Formula & Space group & Functional & Result \\
\hline
ordered Sn0.5Ge0.5S2 & No. 12 & r2SCAN+rVV10 & bulk over shear modulus 1.57; longitudinal sound speed 4.15 km/s; transverse sound speed 2.43 km/s; mean sound speed 2.70 km/s; Debye temperature 289 K; minimum lattice thermal conductivity 0.65 W/(m K) \\
WNiP & No. 189 & r2SCAN meta-GGA & electrons per atom (filled shells, W 5d) 5.3; band centre from the Fermi level (filled shells, W 5d) -3.53 eV; electrons per atom (filled shells, Ni 3d) 8.8; band centre from the Fermi level (filled shells, Ni 3d) -3.12 eV; electrons per atom (filled shells, P 3p) 3.6; band centre from the Fermi level (filled shells, P 3p) -6.46 eV \\
Pt5CuSi & P4/mmm & r2SCAN meta-GGA & states at the Fermi level 0.73 per eV per atom \\
CrV2Se4S2 & P3m1 & r2SCAN+rVV10 & field gradient Vzz (Cr) -4.62 ×10²¹ V/m²; field gradient's asymmetry (Cr) 0.00; quadrupole coupling size (Cr) 16.7 MHz; highest NQR line (Cr) 8.37 MHz \\
Sr2Rh3ZnSb4 & P-4m2 & r2SCAN meta-GGA & width of hyperbolic range 0.00 eV; mean interband ε2 from 800 to 2500 nm 27 \\
Pt9AuSn2 & No. 123 & r2SCAN meta-GGA & absorption of a small sphere in water (400 to 700 nm) 13 μm²/μm³; absorption of a small sphere in water (700 to 1350 nm) 3.4 μm²/μm³ \\
PrRh2Si2 & I4/mmm & r2SCAN meta-GGA & electrons per atom (filled shells, Pr 5d) 2.2; band centre from the Fermi level (filled shells, Pr 5d) -2.84 eV; electrons per atom (filled shells, Rh 4d) 8.3; band centre from the Fermi level (filled shells, Rh 4d) -3.38 eV; electrons per atom (filled shells, Si 3p) 2.7; band centre from the Fermi level (filled shells, Si 3p) -3.77 eV \\
CaMg4Cu2 & Cmmm & r2SCAN meta-GGA & volume 21 Å³/atom \\
CsBeF3 & No. 62 & HSE06 hybrid DFT & computed least direct gap 8.99 eV; computed band gap with spin-orbit coupling 8.91 eV \\
Sr2Rh3Ga & No. 166 & r2SCAN meta-GGA & plasma frequency 3.80 eV; rms Fermi velocity 5.14 ×10⁵ m/s; resistivity times mean free path 18.2 ×10⁻¹⁶ Ω m²; lowest plasma frequency 3.68 eV; highest plasma frequency 4.04 eV; resistivity times mean free path along best axis 17.7 ×10⁻¹⁶ Ω m² \\
Ag2CuSnSe3S & No. 8 & r2SCAN+rVV10 & elastic constant (C44) 19.8 GPa; elastic constant (C55) 21.2 GPa; elastic constant (C66) 6.8 GPa; elastic constant (C15) -0.2 GPa; elastic constant (C25) -0.2 GPa; elastic constant (C35) -0.8 GPa \\
NaNiHP2O7 & No. 2 & r2SCAN+U & energy above hull 0.0 meV/atom; density 3.36 g/cm³ \\
Ag6AuZn & No. 38 & r2SCAN meta-GGA & colour CIELAB (L*) 96; colour CIELAB (a*) -2; colour CIELAB (b*) 5; colour CIELAB (C*) 5 \\
Na2AgMnF8 & No. 65 & r2SCAN+U & net magnetic moment 0.0 μB/atom \\
Ni3BAs & C2/m & r2SCAN meta-GGA & interband ε2 (0.5 eV) 62; interband ε2 (0.75 eV) 52; interband ε2 (1 eV) 45; interband ε2 (1.25 eV) 34; interband ε2 (1.5 eV) 26; interband ε2 (2 eV) 21 \\
SrMgAgAu & No. 160 & r2SCAN meta-GGA & quadrupole coupling size (Mg) 12.0 MHz; highest NQR line (Mg) 3.59 MHz; field gradient Vzz (Ag) 8.44 ×10²¹ V/m²; field gradient's asymmetry (Ag) 0.00 \\